Simulation summary

compound  case  method  remark  result
α-cristobalite SiO2(101) surface with a single-silanol density of 4.9 nm⁻²  reaction Fe(CO)5 → Fe(CO)4* + CO (neutral ligand's displacement), 1.63 nm² surface cell  transition-state theory on r2SCAN+rVV10  not checked against measurements  log10 of the rate constant of crossing the barrier in s⁻¹ (from the adsorbed state, 300 °C) -0.8; log10 of the rate constant of crossing the barrier in s⁻¹ (from the adsorbed state, 400 °C) 1.3
otherwise adsorbate-free GaP(110)  reaction Al(CH3)2* → AlCH3* + CH3* (decomposition of an adsorbed fragment; the group's CH3 moves to a surface Ga atom that is bonded to its site, and its Al atom bonds to a surface P atom that is two bonds from its site) at two bonded surface atoms (Ga-CH3 and P-Al(CH3)2), 1.25 nm² supercell  transition-state theory on rev-vdW-DF2//r2SCAN+rVV10  r2SCAN+rVV10 missed its lab check on barriers; the surface rearranged as it relaxed  log10 of the rate constant of crossing the barrier in s⁻¹ (from the start of the path, 400 °C) 9.7; log10 of the rate constant of crossing the barrier in s⁻¹ (from the start of the path, 550 °C) 10.2; log10 of the rate constant of crossing the barrier in s⁻¹ (from the start of the path, 700 °C) 10.6
otherwise adsorbate-free InN(10-10) surface  reaction Al(CH3)2* + H* → AlCH3* + CH4(g) (elimination from an adsorbed fragment; the group's CH3 leaves with the other site's H) at two bonded surface atoms (In-H and N-Al(CH3)2), 1.61 nm² surface cell  transition-state theory on rev-vdW-DF2//r2SCAN+rVV10  not checked against measurements; the surface rearranged as it relaxed  log10 of the rate constant of crossing the barrier in s⁻¹ (from the start of the path, 400 °C) 3.9; log10 of the rate constant of crossing the barrier in s⁻¹ (from the start of the path, 550 °C) 5.7; log10 of the rate constant of crossing the barrier in s⁻¹ (from the start of the path, 700 °C) 6.9
OH-terminated α-Al2O3(0001) with a bridging-OH coverage of 15.3 per nm²  reaction (O)2AlMe* + H2O → (O)2Al(OH)* + CH4 (co-reactant's ligand exchange; following O-H* + AlMe3 → O-AlMe2* + CH4 and then O-H* + O-AlMe2* → (O)2AlMe* + CH4; the grafted Al is bonded to two O and one OH of the surface), 1.37 nm² surface cell  transition-state theory on RPBE//r2SCAN+rVV10  r2SCAN+rVV10 missed its lab check on barriers  log10 of the rate constant of crossing the barrier in s⁻¹ (from the adsorbed state, 300 °C) 2.3
bare θ-TaN(0001), Ta-terminated  etch step CHF3(g) → CF (on 3 Ta) + F (on 1 Ta) + F (on 3 Ta) + H (on 1 Ta), where that H hasn't left its own atom, but only leans on the surface (CHF3 breaking its C-F bond), 0.89 nm² surface cell  transition-state theory on r2SCAN+rVV10  not checked against measurements; a structure isn't fully relaxed; the surface is metastable, as it has a lower form  log10 of the rate constant of crossing the barrier in s⁻¹ (from the adsorbed state, 25 °C) 2.8; log10 of the rate constant of crossing the barrier in s⁻¹ (from the adsorbed state, 250 °C) 7.1; log10 of the rate constant of crossing the barrier in s⁻¹ (from the adsorbed state, 600 °C) 9.5
hydroxylated wurtzite ZnO(0001), with 5.6 bridging OH per nm²  reaction O-H* + O-InMe2* → (O)2InMe* + CH4 (later ligand exchange; following O-H* + InMe3 → O-InMe2* + CH4; the grafted In is bonded to one O and one OH of the surface), 1.08 nm² cell  transition-state theory on ωB97M-V//r2SCAN+rVV10  r2SCAN+rVV10 missed its lab check on barriers; may be largely strain; the polar slab has an unscreened field; this method's largest rise lies between other states  log10 of the rate constant of crossing the barrier in s⁻¹ (from an intermediate, 100 °C) 0.5; log10 of the rate constant of crossing the barrier in s⁻¹ (from an intermediate, 200 °C) 3.1; log10 of the rate constant of crossing the barrier in s⁻¹ (from an intermediate, 300 °C) 4.8; log10 of the rate constant of crossing the barrier in s⁻¹ (from an intermediate, 400 °C) 6.0
uncovered Ge(100)-p(2×2) with buckled surface dimers  reaction SiCl3* → SiCl2* + Cl* (further dissociation; following Si2Cl6 → SiCl3* + SiCl3*; the grafted Si is bonded to one Ge of the surface; SiCl3 = trichlorosilyl), 1.28 nm² surface cell  transition-state theory on HSE06-D3(BJ)//r2SCAN+rVV10  not checked against measurements; the saddle may be that of another motion  log10 of the rate constant of crossing the barrier in s⁻¹ (100 °C) -2.4; log10 of the rate constant of crossing the barrier in s⁻¹ (200 °C) 1.0; log10 of the rate constant of crossing the barrier in s⁻¹ (300 °C) 3.1; log10 of the rate constant of crossing the barrier in s⁻¹ (400 °C) 4.7
clean cobalt (0001) surface  reaction H2O → OH* + H* (dissociative adsorption), 0.84 nm² surface cell  transition-state theory on r2SCAN+rVV10  this method missed its lab check on barriers  log10 of the rate constant of crossing the barrier in s⁻¹ (from the adsorbed state, 300 °C) 7.5; log10 of the rate constant of crossing the barrier in s⁻¹ (from the adsorbed state, 400 °C) 8.3
otherwise adsorbate-free AlN(10-10) surface  reaction H2O(g) + H* → OH* + H2(g) (exchange with a surface group; the molecule's H atom bonds to the surface group's H atom, and the rest of the molecule stays on the surface) at a surface Al atom, 1.23 nm² surface cell  transition-state theory on rev-vdW-DF2//r2SCAN+rVV10  not checked against measurements  log10 of the rate constant of crossing the barrier in s⁻¹ (from the adsorbed state, 1100 °C) 11.9; log10 of the rate constant of crossing the barrier in s⁻¹ (from the adsorbed state, 1350 °C) 12.2; log10 of the rate constant of crossing the barrier in s⁻¹ (from the adsorbed state, 1600 °C) 12.4
Si(100)-(2×1) with one Si–NH2 and one Si–H on every dimer (same-side NH2 ordering along the row)  reaction N-H* + SiH3(NiPr2) → N-SiH3* + HNiPr2 (first ligand exchange), 1.18 nm² supercell  transition-state theory on HSE06-D3(BJ)//r2SCAN+rVV10 with a ωB97M-V cluster correction  r2SCAN+rVV10 missed its lab check on barriers  log10 of the rate constant of crossing the barrier in s⁻¹ (from the adsorbed state, 100 °C) -0.4; log10 of the rate constant of crossing the barrier in s⁻¹ (from the adsorbed state, 200 °C) 2.2; log10 of the rate constant of crossing the barrier in s⁻¹ (from the adsorbed state, 300 °C) 3.8; log10 of the rate constant of crossing the barrier in s⁻¹ (from the adsorbed state, 400 °C) 5.0
clean rhenium (0001) surface  reaction W(CO)6 → W(CO)5* + CO* (dissociative adsorption), 1.05 nm² surface cell  transition-state theory on rev-vdW-DF2//r2SCAN+rVV10  r2SCAN+rVV10 missed its lab check on barriers; a barrierless path may exist; a higher saddle may lie on the way; a lower path may exist; the saddle may be that of another motion  log10 of the rate constant of crossing the barrier in s⁻¹ (from the adsorbed state, 100 °C) 8.9; log10 of the rate constant of crossing the barrier in s⁻¹ (from the adsorbed state, 200 °C) 9.6; log10 of the rate constant of crossing the barrier in s⁻¹ (from the adsorbed state, 300 °C) 10.0; log10 of the rate constant of crossing the barrier in s⁻¹ (from the adsorbed state, 400 °C) 10.3
Si0.5Ge0.5(100)(2×1) with two Cl per dimer (one on each atom)  etch step (*Si)SiCl3 → *SiCl + SiCl2(g) (SiCl2 leaving; once the site has reacted with 2 HCl), reactive Si, pre-reaction bond lengths Cl 2.04, Cl 2.04, Cl 2.04, Si 2.38 Å, 2.04 Å and 2.38 Å bonds broken, 1.22 nm² supercell  transition-state theory on HSE06-D3(BJ)//r2SCAN+rVV10  r2SCAN+rVV10 missed its lab check on barriers; includes the strain of a crowded layer; one random arrangement of the alloy  log10 of the rate constant of crossing the barrier in s⁻¹ (25 °C) -15.0; log10 of the rate constant of crossing the barrier in s⁻¹ (250 °C) -2.9; log10 of the rate constant of crossing the barrier in s⁻¹ (600 °C) 3.6
clean aluminum (111) surface  reaction NH3 → NH2* + H* (dissociative adsorption), 1.10 nm² surface cell  transition-state theory on rev-vdW-DF2//r2SCAN+rVV10  r2SCAN+rVV10 missed its lab check on barriers  log10 of the rate constant of crossing the barrier in s⁻¹ (from the adsorbed state, 300 °C) 3.5; log10 of the rate constant of crossing the barrier in s⁻¹ (from the adsorbed state, 400 °C) 4.9
clean GaAs(111)A-(2×2) surface  reaction GaCl3(g) → GaCl2* + Cl* (dissociative adsorption; GaCl2 goes to the As atom and Cl to the Ga atom) at two bonded surface atoms (bare Ga and bare As), 1.66 nm² surface cell  transition-state theory on ωB97M-V//r2SCAN+rVV10  r2SCAN+rVV10 missed its lab check on barriers  log10 of the rate constant of crossing the barrier in s⁻¹ (from the adsorbed state, 400 °C) 11.2; log10 of the rate constant of crossing the barrier in s⁻¹ (from the adsorbed state, 550 °C) 11.4; log10 of the rate constant of crossing the barrier in s⁻¹ (from the adsorbed state, 700 °C) 11.6
bare ZrO2(-111) slab of the monoclinic polymorph  reaction ZnEt* → Zn* + Et* (further dissociation; following ZnEt2 → ZnEt* + Et*; the grafted Zn is bonded to one O of the surface), 1.33 nm² surface cell  transition-state theory on rev-vdW-DF2//r2SCAN+rVV10  not checked against measurements; the saddle may be that of another motion  log10 of the rate constant of crossing the barrier in s⁻¹ (100 °C) -18.2; log10 of the rate constant of crossing the barrier in s⁻¹ (200 °C) -11.8; log10 of the rate constant of crossing the barrier in s⁻¹ (300 °C) -7.7; log10 of the rate constant of crossing the barrier in s⁻¹ (400 °C) -4.8
otherwise clean Si(001)-2×1, with one P atom in the nearest like top site that isn't bonded to the site  reaction SiH2Cl* → SiH2* + Cl* (decomposition of an adsorbed fragment; the group's Cl moves to a surface Si atom that is three or more bonds from its site, and its Si atom bonds to a surface Si atom that is two bonds from its site) at the two atoms of one dimer (Si-SiH2Cl and Si-Cl), 2.36 nm² cell  transition-state theory on HSE06-D3(BJ)//r2SCAN+rVV10  r2SCAN+rVV10 missed its lab check on barriers; a state with two lone dangling bonds may have a lower, spin-polarized form; may be too high, as neighbouring dimers tilt alike at a saddle; the reference surface relaxed to a lower form  log10 of the rate constant of crossing the barrier in s⁻¹ (400 °C) 6.7; log10 of the rate constant of crossing the barrier in s⁻¹ (600 °C) 7.9; log10 of the rate constant of crossing the barrier in s⁻¹ (800 °C) 8.6; log10 of the rate constant of crossing the barrier in s⁻¹ (1000 °C) 9.1
amorphous InGaZnO4 with 6.9 OH per nm²  reaction O-Zr(C5H5)(NMe2)2* + H2O → O-Zr(C5H5)(NMe2)(OH)* + HNMe2 (co-reactant's ligand exchange; following O-H* + ZrCp(NMe2)3 → O-Zr(C5H5)(NMe2)2* + HNMe2; the grafted Zr is bonded to two O of the surface), 1.16 nm² cell  transition-state theory on rev-vdW-DF2//r2SCAN+rVV10  r2SCAN+rVV10 missed its lab check on barriers; a higher saddle may lie on the way; a lower path may exist; one patch of a glass that a learned potential made; the products lie above the transition state; the saddle may be that of another motion  log10 of the rate constant of crossing the barrier in s⁻¹ (from the adsorbed state, 300 °C) 7.1; log10 of the rate constant of crossing the barrier in s⁻¹ (from the adsorbed state, 400 °C) 8.0
β-Si3N4(0001) with 6.0 OH and 6.0 NH per nm²  etch step (*N)2(*NH)SiF + HF(g) + NH3(g) → (*N)(*NH)SiF2 + *NH + NH3(g) (HF breaking the Si-N back bond (to *N), with NH3 as the proton's relay), 1.50 nm² cell  transition-state theory on r2SCAN+rVV10  this method missed its lab check on barriers; a proton is already shared or passed in the adsorbed state; the products lie above the transition state; the surface is metastable, as it has a lower form  log10 of the rate constant of crossing the barrier in s⁻¹ (from the adsorbed state, 25 °C) -5.9
clean Ge(001)-2×1  reaction SiH2Cl2(g) → SiHCl2* + H* (dissociative adsorption; SiHCl2 goes to the B atom and H to the Ge atom) at the two atoms of one dimer (bare Ge and bare B), 2.56 nm² cell  transition-state theory on HSE06-D3(BJ)//r2SCAN+rVV10  r2SCAN+rVV10 missed its lab check on barriers; a higher saddle may lie on the way; one fragment hasn't reached its own site; the saddle covers only a later part of the step  log10 of the rate constant of crossing the barrier in s⁻¹ (from the start of the path, 300 °C) 10.1; log10 of the rate constant of crossing the barrier in s⁻¹ (from the start of the path, 400 °C) 10.5; log10 of the rate constant of crossing the barrier in s⁻¹ (from the start of the path, 500 °C) 10.8
clean palladium (111) surface  reaction N2H4 → NH2* + NH2* (dissociative adsorption), 1.05 nm² surface cell  transition-state theory on r2SCAN+rVV10  this method missed its lab check on barriers; r2SCAN+rVV10's magnetism here may be an artefact  log10 of the rate constant of crossing the barrier in s⁻¹ (from the adsorbed state, 100 °C) 1.8; log10 of the rate constant of crossing the barrier in s⁻¹ (from the adsorbed state, 200 °C) 4.1; log10 of the rate constant of crossing the barrier in s⁻¹ (from the adsorbed state, 300 °C) 5.6; log10 of the rate constant of crossing the barrier in s⁻¹ (from the adsorbed state, 400 °C) 6.7
otherwise adsorbate-free InP(110) surface  reaction C2H5* + H* → C2H6(g) (recombinative desorption) at two top atoms that face each other across a trough (In-C2H5 and P-H), 1.47 nm² surface cell  transition-state theory on rev-vdW-DF2//r2SCAN+rVV10  r2SCAN+rVV10 missed its lab check on barriers  log10 of the rate constant of crossing the barrier in s⁻¹ (400 °C) 5.9; log10 of the rate constant of crossing the barrier in s⁻¹ (550 °C) 7.1; log10 of the rate constant of crossing the barrier in s⁻¹ (700 °C) 8.0
MgF2(110)  ligand transfer F* + AlCl(CH3)2 → CH3* + AlFCl(CH3), which hands CH3 to a top Mg atom (originally bonded to 5 F), 1.58 nm² surface cell  transition-state theory on r2SCAN+rVV10  this method missed its lab check on barriers; a higher saddle may lie on the way; a lower path may exist; the barrier may be largely the molecule's release from another site; the products lie above the transition state; the saddle may be that of another motion  log10 of the rate constant of crossing the barrier in s⁻¹ (from the adsorbed state, 150 °C) -6.2; log10 of the rate constant of crossing the barrier in s⁻¹ (from the adsorbed state, 250 °C) -2.7; log10 of the rate constant of crossing the barrier in s⁻¹ (from the adsorbed state, 350 °C) -0.3
hydroxylated bixbyite In2O3(111) with 3.4×10¹⁴ cm⁻² bridging OH groups  reaction O-H* + O-ZnEt* → (O)2Zn* + C2H6 (later ligand exchange; following O-H* + ZnEt2 → O-ZnEt* + C2H6; the grafted Zn is bonded to one O and one OH of the surface), 1.78 nm² surface cell  transition-state theory on r2SCAN+rVV10  this method missed its lab check on barriers; may be largely strain  log10 of the rate constant of crossing the barrier in s⁻¹ (100 °C) -7.1; log10 of the rate constant of crossing the barrier in s⁻¹ (200 °C) -3.0; log10 of the rate constant of crossing the barrier in s⁻¹ (300 °C) -0.3; log10 of the rate constant of crossing the barrier in s⁻¹ (400 °C) 1.6
otherwise H-covered 4H-SiC(11-20)  reaction SiH2Cl* + H* → SiH2* + HCl(g) (elimination from an adsorbed fragment; the group's Cl leaves with the other site's H) at two bonded surface atoms (Si-SiH2Cl and C-H), 1.07 nm² cell  transition-state theory on RPBE//r2SCAN+rVV10  not checked against measurements; the reference surface relaxed to a lower form  log10 of the rate constant of crossing the barrier in s⁻¹ (1100 °C) 0.6; log10 of the rate constant of crossing the barrier in s⁻¹ (1350 °C) 2.6; log10 of the rate constant of crossing the barrier in s⁻¹ (1600 °C) 4.0
hydroxylated rutile SnO2(110), with 4.7 terminal OH and 4.7 bridging OH per nm²  reaction O-H* + SnH4 → O-SnH3* + H2 (first ligand exchange), 1.29 nm² cell  transition-state theory on HSE06-D3(BJ)//r2SCAN+rVV10  r2SCAN+rVV10 missed its lab check on barriers; sensitive to the slab's thickness  log10 of the rate constant of crossing the barrier in s⁻¹ (from the adsorbed state, 300 °C) 2.8; log10 of the rate constant of crossing the barrier in s⁻¹ (from the adsorbed state, 400 °C) 4.1
h-BN (monolayer)  reaction ZnEt2 → ZnEt* + Et* (dissociative adsorption), 1.35 nm² supercell  transition-state theory on HSE06-D3(BJ)//r2SCAN+rVV10  r2SCAN+rVV10 missed its lab check on barriers  log10 of the rate constant of crossing the barrier in s⁻¹ (from the adsorbed state, 300 °C) -1.0; log10 of the rate constant of crossing the barrier in s⁻¹ (from the adsorbed state, 400 °C) 0.8
clean GaAs(110)  reaction Te (adatom) + As (top layer) → Te (top layer) + As (adatom) (an adatom's exchange into the top layer), 1.35 nm² cell  transition-state theory on HSE06-D3(BJ)//r2SCAN+rVV10  not checked against measurements  log10 of the rate constant of crossing the barrier in s⁻¹ (400 °C) 7.1; log10 of the rate constant of crossing the barrier in s⁻¹ (550 °C) 8.1; log10 of the rate constant of crossing the barrier in s⁻¹ (700 °C) 8.8
Ru(10-10) at a terrace loading of 1.1 Cl/nm²  etch step *RuCl3 + *Cl → RuCl4(g) (the Ru is an adatom, and takes Cl from the terrace), 0.92 nm² surface cell  transition-state theory on r2SCAN+rVV10  not checked against measurements; r2SCAN+rVV10's magnetism here may be an artefact; the products lie above the transition state  log10 of the rate constant of crossing the barrier in s⁻¹ (25 °C) 3.6; log10 of the rate constant of crossing the barrier in s⁻¹ (250 °C) 7.5; log10 of the rate constant of crossing the barrier in s⁻¹ (600 °C) 9.6